a shorted capacitor of polar (Pca21) Hf0.5Zr0.5O2 (111) between Rh(111) electrodes, 6 cation planes thick, ordered alloy, fcc Rh strained to fit the film, abrupt single-domain model, polarization counted from cubic fluorite, with 1 O removed for each outermost cation at its top interface, polarized toward the top interface by PBEsol on r2SCAN+rVV10 geometries (remark: the same calculation in HSE06 missed its lab check) => n-type Schottky barrier with polarisation pointing away from the interface 1.65 eV, electron SBH at the interface on the head side of the polarization vector 1.17 eV, hole SBH at the interface on the tail side of the polarization vector 2.35 eV, EF − EV at the interface that the polarisation points towards 2.83 eV
slab of Pca2_1 Hf0.5Zr0.5O2(001) in contact on both sides with the Si face of short-circuited CoSi2(001) electrodes, 8 cation planes thick, ordered alloy, fluorite-type CoSi2 strained to fit the film, abrupt single-domain model, polarization counted from cubic fluorite, with 1/2 O removed and 1/2 F added for each outermost cation at its top interface, polarized away from the top interface by PBEsol with a finer k-mesh on r2SCAN+rVV10 geometries (remark: the same calculation in HSE06 missed its lab check; the electrode is strained by up to 5.1%) => n-type Schottky barrier with polarisation pointing away from the interface 0.96 eV, electron SBH at the interface on the head side of the polarization vector 1.27 eV, hole SBH at the interface on the tail side of the polarization vector 3.07 eV, EF − EV at the interface that the polarisation points towards 2.76 eV
polar Pca2_1 HfO2(111) slab between the (0001) faces of two ruthenium electrodes shorted together, 6 cation planes thick, hcp Ru strained to fit the film, abrupt single-domain model, polarization counted from cubic fluorite, with 1/2 N added for each outermost cation at its top interface, polarized away from the top interface by PBEsol on r2SCAN+rVV10 geometries (remark: the same calculation in HSE06 missed its lab check) => n-type Schottky barrier with polarisation pointing away from the interface 2.16 eV, electron SBH at the interface on the head side of the polarization vector 2.01 eV, hole SBH at the interface on the tail side of the polarization vector 2.19 eV, EF − EV at the interface that the polarisation points towards 2.34 eV
polar tetragonal (P4mm) PbTiO3(001) slab between the (001) faces of two short-circuited rhodium electrodes, 16 cation planes thick, TiO2 bottom and PbO top terminations, fcc Rh coherently strained to the film, atomically sharp monodomain model, downward polarization (away from the top interface) by PBEsol on r2SCAN+rVV10 geometries (remark: the same calculation in HSE06 missed its lab check; carriers spilled into the film in r2SCAN+rVV10, so barriers and fields reflect a pinned band edge, not the interface) => n-type Schottky barrier with polarisation pointing away from the interface 0.76 eV, electron SBH at the interface on the head side of the polarization vector -0.39 eV, hole SBH at the interface on the tail side of the polarization vector 0.86 eV, EF − EV at the interface that the polarisation points towards 2.02 eV